{"formula": "gas-phase ion-pair dissociation e⁻ + OsOCl3 → OsCl3⁺ + O⁻ + e⁻", "xc": "B2GP-PLYP-D3(BJ)//ωB97X-D3(BJ)", "remark": "not checked against measurements", "reaction threshold energy from thermochemistry at 0 K [eV]": 12.70}
{"formula": "gas-phase ion-pair formation e⁻ + Hhfac → CF3C(OH)CHCO⁺ + CF3⁻ + e⁻", "case": "parent molecule: hexafluoroacetylacetone (enol)", "xc": "PBE0-D3(BJ)//ωB97X-D3(BJ)", "remark": "not checked against measurements", "reaction threshold energy from thermochemistry at 0 K [eV]": 9.04}
{"formula": "the gas-phase dissociative ionization e⁻ + BCl2(OPh) → BCl(OPh)⁺ + Cl + 2 e⁻", "xc": "B2GP-PLYP-D3(BJ)//ωB97X-D3(BJ)", "remark": "not checked against measurements", "reaction threshold energy from thermochemistry at 0 K [eV]": 11.55}
{"formula": "the gas-phase dissociative electron attachment e⁻ + Mg(NH2)2 → Mg(NH2) + NH2⁻", "xc": "r²SCAN-D4//ωB97X-D3(BJ)", "remark": "not checked against measurements", "reaction threshold energy from thermochemistry at 0 K [eV]": 2.81}
{"formula": "gas-phase dissociative ionization e⁻ + Ge(O)Me2 → Ge(O)Me + CH3⁺ + 2 e⁻", "xc": "r²SCAN-D4//ωB97X-D3(BJ)", "remark": "not checked against measurements", "reaction threshold energy from thermochemistry at 0 K [eV]": 12.73}
{"formula": "gas-phase dissociative ionization e⁻ + GaH(NMe2) → GaH + NMe2⁺ + 2 e⁻", "xc": "ωB97M-V//ωB97X-D3(BJ)", "remark": "not checked against measurements; a ground state's spin is unsure; the ion is taken intact, though it has a lower isomer", "reaction threshold energy from thermochemistry at 0 K [eV]": 10.36}
{"formula": "gas-phase dissociative ionization e⁻ + HfCp2Br → HfCp2 + Br⁺ + 2 e⁻", "xc": "PBE0-D3(BJ)//ωB97X-D3(BJ)", "remark": "not checked against measurements; a ground state's spin is unsure", "reaction threshold energy from thermochemistry at 0 K [eV]": 16.50}
{"formula": "gas-phase dissociative electron attachment e⁻ + GeF4(NCMe) → GeF3(NCMe)⁻ (as loosely held pieces) + F", "case": "NCMe: acetonitrile", "xc": "r²SCAN-D4//ωB97X-D3(BJ)", "remark": "not checked against measurements", "reaction threshold energy from thermochemistry at 0 K [eV]": 1.24}
{"formula": "the gas-phase dissociative electron attachment e⁻ + MeOCH2CH2OMe → CH3OCH2CH2OCH2⁻ + H", "case": "parent molecule: 1,2-dimethoxyethane", "xc": "B2GP-PLYP-D3(BJ)//ωB97X-D3(BJ)", "remark": "not checked against measurements", "reaction threshold energy from thermochemistry at 0 K [eV]": 3.99}
{"formula": "gas-phase dissociative ionization e⁻ + AlCl(OMe) → AlCl⁺ + OCH3 + 2 e⁻", "xc": "CCSD(T)//ωB97X-D3(BJ)", "remark": "not checked against measurements", "reaction threshold energy from thermochemistry at 0 K [eV]": 12.09}
{"formula": "GaH(PH3)⁺ formation from gas-phase GaH2(PH3) (e⁻ + GaH2(PH3) → GaH(PH3)⁺ + H + 2e⁻)", "xc": "PBE0-D3(BJ)//ωB97X-D3(BJ)", "remark": "not checked against measurements", "reaction threshold energy from thermochemistry at 0 K [eV]": 9.15}
{"formula": "gas-phase dissociative electron attachment e⁻ + SnH3(OiPr) → SnH2(OiPr)⁻ + H", "xc": "PBE0-D3(BJ)//ωB97X-D3(BJ)", "remark": "not checked against measurements", "reaction threshold energy from thermochemistry at 0 K [eV]": 0.86}
{"formula": "dissociative electron ionisation of isolated Re(OH) (products: Re⁺, OH, 2 e⁻)", "xc": "r²SCAN-D4//ωB97X-D3(BJ)", "remark": "not checked against measurements; includes a large, rough spin-orbit shift", "reaction threshold energy from thermochemistry at 0 K [eV]": 11.15}
{"formula": "gas-phase ion-pair formation e⁻ + InMe(NMe2)2 → InMe(NMe2)⁺ + NMe2⁻ + e⁻", "xc": "ωB97M-V//ωB97X-D3(BJ)", "remark": "not checked against measurements", "reaction threshold energy from thermochemistry at 0 K [eV]": 8.13}
{"formula": "the gas-phase dissociative ionization e⁻ + BOCl2 → BCl2 + O⁺ + 2 e⁻", "xc": "CCSD(T)//ωB97X-D3(BJ)", "remark": "not checked against measurements", "reaction threshold energy from thermochemistry at 0 K [eV]": 19.24}
{"formula": "gas-phase dissociative electron attachment e⁻ + CH2NHMe → CH2=NH + CH3⁻", "case": "parent molecule: methylaminomethyl radical", "xc": "CCSD(T)//ωB97X-D3(BJ)", "remark": "not checked against measurements", "reaction threshold energy from thermochemistry at 0 K [eV]": 0.71}
{"formula": "the gas-phase dissociative ionization e⁻ + AlO2 → AlO + O⁺ + 2 e⁻", "xc": "PBE0-D3(BJ)//ωB97X-D3(BJ)", "remark": "not checked against measurements", "reaction threshold energy from thermochemistry at 0 K [eV]": 17.55}
{"formula": "NiCl⁺ formation from gas-phase NiClBr (e⁻ + NiClBr → NiCl⁺ + Br + 2e⁻)", "xc": "CCSD(T)//ωB97X-D3(BJ)", "remark": "not checked against measurements", "reaction threshold energy from thermochemistry at 0 K [eV]": 12.52}
{"formula": "the gas-phase dissociative electron attachment e⁻ + SiH2F2 → SiH2F + F⁻", "xc": "ωB97M-V//ωB97X-D3(BJ)", "remark": "not checked against measurements", "reaction threshold energy from thermochemistry at 0 K [eV]": 3.48}
{"formula": "the gas-phase dissociative electron attachment e⁻ + SiMe2(CF3) → SiMe(CF3)⁻ + CH3", "xc": "PBE0-D3(BJ)//ωB97X-D3(BJ)", "remark": "not checked against measurements", "reaction threshold energy from thermochemistry at 0 K [eV]": 1.40}
{"formula": "AsH(g) + e⁻ → As⁻(g) + H(g)", "xc": "B2GP-PLYP-D3(BJ)//ωB97X-D3(BJ)", "remark": "not checked against measurements", "reaction threshold energy from thermochemistry at 0 K [eV]": 1.97}
{"formula": "gas-phase ion-pair formation e⁻ + TiCl(OMe)3 → Ti(OMe)3⁺ + Cl⁻ + e⁻", "xc": "PBE0-D3(BJ)//ωB97X-D3(BJ)", "remark": "not checked against measurements", "reaction threshold energy from thermochemistry at 0 K [eV]": 7.36}
{"formula": "polar dissociation of [MgF2]2(g) into MgF2⁺ and MgF2⁻ by electron impact", "xc": "r²SCAN-D4//ωB97X-D3(BJ)", "remark": "not checked against measurements", "reaction threshold energy from thermochemistry at 0 K [eV]": 13.95}
{"formula": "neutral loss of SH on electron ionization of gaseous Al(SH)2 (products: Al(SH)⁺ + SH + 2 e⁻)", "xc": "r²SCAN-D4//ωB97X-D3(BJ)", "remark": "not checked against measurements", "reaction threshold energy from thermochemistry at 0 K [eV]": 10.89}